Relaxed structures from a DFT study of Fe on C's site in C (Fd-3m)

They can include metastable forms and reference structures, such as a clean host or a free molecule. Learned potentials proposed many of the starting structures, and made any amorphous part.

A periodic cell (C511Fe, charge -1, net moment 1 μB), relaxed in r2SCAN:
512
Lattice="0 0 14.239 0 -14.239 0 14.239 0 0" pbc="T T T"
C 14.237 -14.237 0.001
C 1.79 -12.456 0.011
C 5.338 -12.458 0.001
C 8.882 -12.46 0.017
C 12.456 -12.456 0.004
C 0.002 -10.672 0.01
C 3.562 -10.677 0.003
C 7.116 -10.677 0.002
C 10.677 -10.677 0.006
C 1.78 -8.897 0.002
C 5.339 -8.898 0.001
C 8.898 -8.898 0.001
C 12.46 -8.883 0.016
C 0 -7.115 0.004
C 3.56 -7.118 0.001
C 7.118 -7.118 0.001
C 10.677 -7.116 0.002
C 1.78 -5.339 0.001
C 5.339 -5.339 0.001
C 8.897 -5.339 0.001
C 12.458 -5.338 0.001
C 0 -3.56 0
C 3.559 -3.559 0
C 7.118 -3.56 0.001
C 10.677 -3.562 0.003
C 5.339 -1.78 0.001
C 8.897 -1.781 0.002
C 12.456 -1.79 0.011
C 3.56 0 0
C 7.115 0 0.004
C 10.672 -0.002 0.01
C 0.892 -13.349 0.893
C 4.45 -13.349 0.891
C 7.999 -13.348 0.9
C 11.567 -13.348 0.894
C 2.675 -11.569 0.896
C 6.227 -11.568 0.892
C 9.784 -11.567 0.896
C 13.348 -11.567 0.894
C 0.891 -9.786 0.895
C 4.45 -9.788 0.891
C 8.007 -9.788 0.892
C 11.567 -9.784 0.896
C 2.67 -8.008 0.891
C 6.229 -8.008 0.891
C 9.788 -8.007 0.892
C 13.348 -7.999 0.9
C 0.89 -6.227 0.891
C 4.449 -6.229 0.89
C 8.008 -6.229 0.891
C 11.568 -6.227 0.892
C 2.67 -4.449 0.89
C 6.229 -4.449 0.89
C 9.788 -4.45 0.891
C 13.349 -4.45 0.891
C 0.89 -2.67 0.889
C 4.449 -2.67 0.89
C 8.008 -2.67 0.891
C 11.568 -2.676 0.896
C 2.67 -0.89 0.889
C 6.227 -0.89 0.891
C 9.786 -0.891 0.895
C 13.348 -0.892 0.893
C 0 -12.458 1.781
C 3.563 -12.458 1.783
C 7.114 -12.459 1.785
C 10.677 -12.458 1.783
C 1.782 -10.677 1.783
C 5.339 -10.678 1.781
C 8.897 -10.677 1.783
C 12.458 -10.677 1.783
C 0 -8.895 1.784
C 3.56 -8.898 1.781
C 7.118 -8.898 1.781
C 10.677 -8.897 1.783
C 1.78 -7.118 1.781
C 5.339 -7.119 1.78
C 8.898 -7.118 1.781
C 12.459 -7.114 1.785
C 0 -5.339 1.781
C 3.56 -5.339 1.78
C 7.118 -5.339 1.78
C 10.678 -5.339 1.781
C 1.78 -3.56 1.779
C 5.339 -3.56 1.78
C 8.898 -3.56 1.781
C 12.458 -3.563 1.783
C 0 -1.78 1.78
C 3.56 -1.78 1.779
C 7.118 -1.78 1.781
C 10.677 -1.782 1.783
C 1.78 0 1.78
C 5.339 0 1.781
C 8.895 0 1.784
C 12.458 0 1.781
C 2.671 -13.349 2.67
C 6.227 -13.349 2.672
C 9.787 -13.349 2.672
C 13.349 -13.349 2.67
C 0.891 -11.568 2.671
C 4.451 -11.569 2.671
C 8.007 -11.568 2.672
C 11.568 -11.568 2.671
C 2.671 -9.788 2.671
C 6.229 -9.788 2.67
C 9.787 -9.787 2.672
C 13.349 -9.787 2.672
C 0.89 -8.008 2.672
C 4.449 -8.009 2.67
C 8.008 -8.008 2.67
C 11.568 -8.007 2.672
C 2.67 -6.229 2.67
C 6.229 -6.229 2.67
C 9.788 -6.229 2.67
C 13.348 -6.227 2.672
C 11.569 -4.451 2.671
C 0.89 -4.45 2.669
C 4.45 -4.45 2.669
C 8.009 -4.449 2.67
C 2.67 -2.67 2.668
C 6.229 -2.67 2.67
C 9.788 -2.671 2.671
C 13.349 -2.671 2.67
C 0.891 -0.891 2.669
C 4.45 -0.89 2.669
C 8.008 -0.89 2.672
C 11.568 -0.891 2.671
C 1.781 -12.459 3.559
C 5.34 -12.459 3.559
C 8.898 -12.458 3.561
C 12.459 -12.459 3.56
C 0 -10.678 3.56
C 3.56 -10.678 3.56
C 7.118 -10.678 3.56
C 10.678 -10.678 3.561
C 1.78 -8.898 3.56
C 5.339 -8.898 3.56
C 8.897 -8.898 3.56
C 12.458 -8.898 3.561
C 0 -7.118 3.56
C 3.56 -7.119 3.56
C 7.118 -7.119 3.56
C 10.678 -7.118 3.56
C 1.78 -5.34 3.559
C 5.339 -5.339 3.56
C 8.898 -5.339 3.56
C 12.459 -5.34 3.559
C 0.001 -3.562 3.558
C 3.56 -3.56 3.559
C 7.119 -3.56 3.56
C 10.678 -3.561 3.56
C 1.781 -1.782 3.557
C 5.34 -1.78 3.559
C 8.898 -1.78 3.56
C 12.459 -1.781 3.559
C 0.001 -0.001 3.558
C 3.562 -0.001 3.558
C 7.118 0 3.56
C 10.678 0 3.56
C 0.892 -13.35 4.447
C 4.453 -13.349 4.446
C 8.008 -13.349 4.449
C 11.569 -13.349 4.449
C 2.672 -11.569 4.447
C 6.228 -11.569 4.448
C 9.788 -11.568 4.45
C 13.349 -11.569 4.449
C 0.891 -9.788 4.449
C 4.449 -9.789 4.45
C 8.007 -9.788 4.449
C 11.568 -9.788 4.45
C 2.67 -8.009 4.45
C 6.229 -8.009 4.45
C 9.788 -8.008 4.449
C 13.349 -8.008 4.449
C 0.89 -6.23 4.449
C 4.45 -6.23 4.449
C 8.009 -6.229 4.45
C 11.569 -6.228 4.448
C 2.671 -4.451 4.448
C 13.349 -4.453 4.446
C 6.229 -4.45 4.449
C 9.789 -4.449 4.45
C 0.892 -2.673 4.446
C 4.451 -2.671 4.448
C 8.009 -2.67 4.45
C 11.569 -2.672 4.447
C 2.673 -0.892 4.446
C 6.23 -0.89 4.449
C 9.788 -0.891 4.449
C 13.35 -0.892 4.447
C 0.002 -12.46 5.337
C 3.566 -12.46 5.332
C 7.116 -12.458 5.336
C 10.678 -12.459 5.339
C 1.781 -10.679 5.337
C 5.339 -10.678 5.338
C 8.896 -10.677 5.337
C 12.459 -10.678 5.339
C 0 -8.899 5.339
C 3.559 -8.899 5.339
C 7.118 -8.898 5.339
C 10.677 -8.896 5.337
C 1.78 -7.12 5.339
C 5.339 -7.119 5.339
C 8.898 -7.118 5.339
C 12.458 -7.116 5.336
C 0.001 -5.341 5.337
C 3.56 -5.34 5.339
C 7.119 -5.339 5.339
C 10.678 -5.339 5.338
C 1.781 -3.562 5.337
C 5.34 -3.56 5.339
C 8.899 -3.559 5.34
C 12.46 -3.567 5.332
C 0.003 -1.785 5.332
C 3.562 -1.781 5.337
C 7.12 -1.78 5.339
C 10.679 -1.781 5.337
C 1.785 -0.003 5.332
C 5.341 -0.001 5.337
C 8.899 0 5.339
C 12.46 -0.002 5.337
C 13.352 -13.352 6.225
C 2.683 -13.35 6.216
C 6.229 -13.349 6.228
C 9.787 -13.349 6.227
C 0.894 -11.57 6.224
C 4.451 -11.569 6.227
C 8.003 -11.569 6.223
C 11.569 -11.569 6.228
C 2.67 -9.789 6.229
C 6.228 -9.788 6.228
C 9.787 -9.787 6.226
C 13.349 -9.787 6.227
C 0.89 -8.01 6.229
C 4.449 -8.009 6.229
C 8.008 -8.008 6.229
C 11.568 -8.003 6.223
C 2.67 -6.231 6.228
C 6.229 -6.229 6.229
C 9.788 -6.228 6.228
C 13.349 -6.229 6.228
C 0.892 -4.453 6.226
C 4.451 -4.451 6.228
C 11.569 -4.452 6.227
C 8.009 -4.449 6.229
C 2.672 -2.672 6.227
C 6.231 -2.67 6.228
C 9.789 -2.67 6.229
C 13.35 -2.683 6.216
C 0.895 -0.895 6.22
C 4.453 -0.892 6.226
C 8.01 -0.89 6.229
C 11.57 -0.894 6.224
C 1.801 -12.464 7.098
C 5.34 -12.459 7.118
C 8.888 -12.456 7.109
C 12.46 -12.46 7.118
C -0.001 -10.681 7.118
C 3.562 -10.679 7.118
C 7.116 -10.677 7.117
C 10.675 -10.675 7.113
C 1.779 -8.9 7.12
C 5.339 -8.898 7.119
C 8.897 -8.897 7.118
C 12.456 -8.888 7.109
C 0 -7.119 7.119
C 3.56 -7.12 7.119
C 7.118 -7.118 7.119
C 10.677 -7.116 7.117
C 1.781 -5.342 7.117
C 5.34 -5.34 7.119
C 8.898 -5.339 7.119
C 12.459 -5.34 7.118
C 0.003 -3.567 7.114
C 3.562 -3.562 7.117
C 7.12 -3.56 7.119
C 10.679 -3.562 7.118
C 1.784 -1.784 7.115
C 5.342 -1.782 7.117
C 8.9 -1.779 7.12
C 12.464 -1.801 7.098
C 0.009 -0.009 7.103
C 3.566 -0.003 7.114
C 7.119 0 7.119
C 10.681 0.001 7.118
C 4.452 -13.35 8.007
C 0.927 -13.35 7.972
C 8.006 -13.349 8.007
C 11.574 -13.35 8.006
C 2.675 -11.57 8.005
C 6.228 -11.568 8.008
C 9.769 -11.569 7.991
C 13.35 -11.574 8.006
C 0.888 -9.791 8.01
C 4.45 -9.788 8.008
C 8.004 -9.786 8.008
C 11.569 -9.769 7.991
C 2.67 -8.01 8.009
C 6.227 -8.008 8.008
C 9.786 -8.004 8.008
C 13.348 -8.006 8.007
C 0.891 -6.23 8.008
C 4.45 -6.23 8.009
C 8.008 -6.227 8.008
C 11.568 -6.228 8.008
C 2.673 -4.453 8.007
C 9.788 -4.45 8.008
C 13.35 -4.452 8.007
C 6.23 -4.45 8.009
C 0.895 -2.679 8.004
C 4.453 -2.673 8.007
C 8.01 -2.67 8.009
C 11.57 -2.675 8.005
C 2.679 -0.895 8.004
C 6.23 -0.891 8.008
C 9.791 -0.889 8.01
C 13.35 -0.927 7.972
C 8.898 -14.237 8.901
C 0.04 -12.483 8.859
C 3.562 -12.46 8.897
C 7.117 -12.458 8.899
C 10.656 -12.444 8.883
C 1.781 -10.681 8.9
C 5.339 -10.678 8.899
C 8.889 -10.672 8.897
C 12.444 -10.656 8.883
C 3.56 -8.899 8.899
C 7.115 -8.895 8.899
C 10.672 -8.889 8.897
C 14.237 -8.898 8.901
C 1.78 -7.119 8.899
C 5.339 -7.118 8.899
C 8.895 -7.115 8.899
C 12.458 -7.118 8.899
C 0.001 -5.341 8.898
C 3.562 -5.341 8.898
C 7.118 -5.339 8.899
C 10.678 -5.339 8.899
C 1.785 -3.567 8.896
C 5.341 -3.562 8.898
C 8.899 -3.56 8.899
C 12.46 -3.562 8.897
C 0.009 -1.796 8.89
C 3.566 -1.785 8.896
C 7.119 -1.78 8.899
C 10.681 -1.781 8.9
C 1.796 -0.009 8.89
C 5.341 -0.001 8.898
C 12.483 -0.039 8.859
C 13.518 -13.518 9.62
C 11.459 -11.46 9.717
C 2.674 -13.352 9.786
C 6.229 -13.349 9.789
C 9.783 -13.346 9.792
C 0.893 -11.574 9.788
C 4.45 -11.569 9.788
C 8.005 -11.567 9.79
C 2.672 -9.787 9.789
C 6.227 -9.787 9.789
C 9.761 -9.761 9.794
C 13.346 -9.783 9.792
C 0.892 -8.006 9.789
C 4.45 -8.008 9.789
C 7.999 -7.999 9.79
C 11.567 -8.005 9.79
C 2.671 -6.229 9.789
C 6.227 -6.227 9.789
C 9.787 -6.227 9.789
C 13.349 -6.229 9.789
C 0.892 -4.452 9.788
C 4.453 -4.453 9.789
C 11.569 -4.45 9.788
C 8.008 -4.45 9.789
C 2.683 -2.683 9.788
C 6.229 -2.671 9.789
C 9.787 -2.672 9.789
C 13.352 -2.674 9.786
C 0.927 -0.927 9.788
C 4.452 -0.892 9.788
C 8.006 -0.892 9.789
C 11.574 -0.893 9.788
Fe 12.511 -12.511 10.627
C 1.781 -12.46 10.678
C 5.339 -12.459 10.679
C 8.895 -12.456 10.682
C 0.016 -10.656 10.694
C 3.56 -10.678 10.679
C 7.116 -10.677 10.68
C 10.647 -10.647 10.671
C 1.79 -8.888 10.682
C 5.338 -8.898 10.679
C 8.882 -8.882 10.678
C 12.456 -8.895 10.682
C 0 -7.118 10.68
C 3.563 -7.116 10.68
C 7.114 -7.114 10.679
C 10.677 -7.116 10.68
C 1.781 -5.34 10.679
C 5.34 -5.34 10.679
C 8.898 -5.338 10.679
C 12.459 -5.339 10.679
C 0.002 -3.562 10.678
C 3.566 -3.567 10.678
C 7.116 -3.563 10.68
C 10.678 -3.56 10.679
C 1.801 -1.801 10.674
C 5.34 -1.781 10.679
C 8.888 -1.79 10.682
C 12.46 -1.781 10.678
C 0.04 -0.04 10.655
C 3.562 -0.002 10.678
C 7.117 0 10.68
C 10.656 -0.016 10.694
C 0.893 -13.35 11.564
C 4.45 -13.349 11.569
C 8.005 -13.348 11.571
C 2.671 -11.569 11.569
C 6.227 -11.568 11.57
C 9.779 -11.565 11.573
C 0.908 -9.769 11.569
C 4.449 -9.788 11.57
C 8.003 -9.784 11.571
C 11.565 -9.779 11.573
C 2.675 -8.003 11.569
C 6.227 -8.007 11.57
C 9.784 -8.003 11.571
C 13.348 -8.005 11.571
C 0.891 -6.228 11.57
C 4.451 -6.228 11.569
C 8.007 -6.227 11.57
C 11.568 -6.228 11.57
C 2.672 -4.452 11.569
C 6.228 -4.451 11.569
C 13.349 -4.45 11.569
C 9.788 -4.449 11.57
C 0.894 -2.675 11.568
C 4.451 -2.672 11.569
C 8.003 -2.676 11.569
C 11.569 -2.671 11.569
C 2.675 -0.894 11.568
C 6.228 -0.891 11.57
C 9.769 -0.908 11.569
C 13.35 -0.893 11.564
C 11.459 -13.421 11.679
C 13.42 -11.46 11.678
C 3.56 -12.459 12.46
C 7.116 -12.458 12.461
C 10.647 -12.467 12.491
C 0.016 -12.444 12.482
C 1.786 -10.675 12.463
C 5.338 -10.678 12.46
C 8.893 -10.677 12.461
C 12.466 -10.647 12.491
C 0.002 -8.889 12.466
C 3.562 -8.896 12.46
C 7.116 -8.897 12.461
C 10.677 -8.893 12.461
C 1.782 -7.116 12.461
C 5.339 -7.118 12.46
C 8.897 -7.116 12.461
C 12.458 -7.116 12.461
C 0 -5.339 12.46
C 3.56 -5.339 12.46
C 7.118 -5.339 12.46
C 10.678 -5.338 12.46
C 1.781 -3.562 12.459
C 5.339 -3.561 12.46
C 8.896 -3.562 12.46
C 12.459 -3.56 12.46
C -0.001 -1.781 12.457
C 3.562 -1.781 12.459
C 7.116 -1.782 12.461
C 10.675 -1.786 12.463
C 1.781 0.001 12.457
C 5.339 0 12.46
C 8.889 -0.002 12.466
C 12.444 -0.016 12.482
C 2.671 -6.228 13.35
C 6.229 -6.229 13.35
C 0.891 -4.45 13.35
C 4.449 -4.449 13.349
C 2.67 -2.67 13.349
C 6.228 -2.671 13.35
C 0.888 -0.889 13.347
C 4.45 -0.891 13.35
C 2.672 -13.349 13.351
C 6.227 -13.349 13.351
C 9.761 -13.344 13.377
C 13.346 -13.346 13.355
C 0.908 -11.569 13.369
C 4.449 -11.568 13.35
C 8.003 -11.567 13.354
C 11.565 -11.565 13.359
C 2.673 -9.787 13.351
C 6.227 -9.787 13.351
C 9.787 -9.787 13.351
C 13.344 -9.761 13.377
C 0.891 -8.004 13.352
C 4.45 -8.008 13.35
C 8.007 -8.007 13.35
C 11.567 -8.003 13.354
C 9.787 -6.227 13.351
C 13.349 -6.227 13.351
C 8.007 -4.45 13.35
C 11.568 -4.449 13.35
C 9.786 -2.673 13.351
C 13.349 -2.672 13.351
C 8.003 -0.891 13.352
C 11.568 -0.908 13.369
C 1.779 -1.779 14.237
